formula & space group & system & theory & remark & result \\
\hline
polar orthorhombic (Pca21) ZrO2 with Sc on 12.5% of the cation sites and Ta on 12.5% of the cation sites & - & stress-free, one quasi-random Zr24Sc4Ta4O64 cell, lowest unconstrained path found for polarization reversal in 32 formula units & r²SCAN+rVV10 & the saddle is unconfirmed & volume per cation site (at the transition state) 33.21 Å³; calculated band gap (at the transition state) 4.07 eV \\
gas-phase dissociative ionization e⁻ + Zn(NEt2) → Zn⁺ + NEt2 + 2 e⁻ & - & - & B2GP-PLYP-D3(BJ)//ωB97X-D3(BJ) & not checked against measurements & thermochemical threshold energy at 0 K 9.78 eV \\
gaseous Cu(NH2)2⁻ & - & singlet, anion of: diamidocopper & ωB97X-D3(BJ) & - & Cu-N distance (center to ligand) 1.879 Å; N-Cu-N angle 176 degrees \\
alpha-quartz SiO2 & P3221 & Al on Si's site next to F on O's site, charge 0, atom: Al with 3 O at 1.68 to 1.70 Å and 1 F at 1.89 Å, part of the defect & PBEsol ΔSCF on r²SCAN geometries & such values missed their lab check, which had only other elements & core-level Al 2p binding-energy shift (relative to Al on Si's site at charge -1) 2.09 eV \\
unsupported (110) nanosheet comprising 4 cationic layers of t-Hf0.5Zr0.5O2 (P42/nmc) & - & indexed on a 3.6 × 3.6 × 5.2 Å cell, Hf and Zr in alternate planes, in-plane lattice relaxed, with areas as cut, bare, held to its symmetry & one-shot HSE06 on r²SCAN+rVV10 orbitals and geometries & not checked against measurements & energy of the crystal that it was cut from relative to the bulk monoclinic (P21/c) phase 125.9 meV per cation \\
TaAs (tantalum arsenide) & I41md, tetragonal & free-standing (001) slab, 1.76 nm thick,, asymmetric slab of 12 atomic layers, Ta-terminated top surface & PBEsol on rescaled r²SCAN geometries & - & largest atomic magnetic moment 0.51 μB; lowest atomic magnetic moment (negative if opposed to the largest) 0.00 μB; net sum of the atomic magnetic moments (per 12-atom cell) 0.55 μB \\
O(ads) on bare GaN(10-10), atomic adsorption & - & areal density of adsorbates: 1.01 nm⁻² & ωB97M-V//r²SCAN+rVV10 & not checked against measurements & adsorption energy (negative if bound) -3.19 eV; adsorption energy (against half a free O2 molecule) -0.51 eV \\
an O vacancy in amorphous In-Ga oxide (In:Ga = 1:5) & - & mean over samples & HISS & a learned potential made the glass; not checked against measurements & long-range migration barrier from the deepest site (charge +2) 1.67 eV \\
amorphous phase of In-Ga-Zn-O with 1:4:1 cation stoichiometry & - & O atom (bonded to 1 In and 2 Ga; 2.63 Å from the defect) at an O vacancy holding two H (charge +2; as one H on metal and a hydroxyl; the missing O was bonded to 1 In and 2 Ga; nearest metals Ga at 1.6 Å, Ga at 2.0 Å, In at 2.6 Å, Ga at 3.2 Å and Ga at 3.3 Å) & r2SCAN meta-GGA & not checked against measurements; a learned potential made the glass; without the cell's charged background, about 0.2 eV higher per unit of positive charge; with the core hole its sign may differ & initial-state O 1s binding-energy shift (relative to its element's mean in the defect-free film) -0.19 eV; initial-state O 1s binding-energy shift (relative to the same atom without the defect) 0.04 eV \\
fluorinated C-type (bixbyite) In2O3(111) with 3.4 μ-F per nm² & - & etch step *InF2 + HCl(g) → *InF2-Cl + H (on 1 O) (HCl splitting its H-Cl bond), lateral cell size: 1.78 nm² & rev-vdW-DF2//r²SCAN+rVV10 & not checked against measurements & reaction energy (from the separated reactants to the product) -1.14 eV \\
Rh4Pb5 & Fmmm, orthorhombic & r2SCAN-optimized geometry with lattice parameters a < b < c & r²SCAN + spin-orbit coupling + Boltzmann transport with a constant mean free path & the same calculation in r2SCAN missed its lab check & apparent carrier density from the size of the mean Hall coefficient at 295 K 1.29 ×10²² cm⁻³; Hall mobility at 295 K per nm of mean free path 1.56 cm²/(V s) \\
model 3 of SiO2 on polar 4H-SiC surfaces & - & Si atom (bonded to 4 C at 1.85 to 1.90 Å; 1.8 Å from the defect's centre; 1.3 Å into the 4H-SiC from the interface at the C face (000-1) of 4H-SiC) at a C dangling bond (backed by three Si) (charge 0; spin moment 1 μB; 0.9 Å into the 4H-SiC from the interface at the C face (000-1) of 4H-SiC) in a stack & r²SCAN ΔSCF on HSE06 geometries & atoms' shifts narrowly missed their lab check; one small model of the interface; the mean of any spin-split line; the frozen core made Si's shifts 12% too large in test molecules & core-level Si 2p binding-energy shift (relative to the mean line inside the 4H-SiC without the defect) 0.12 eV \\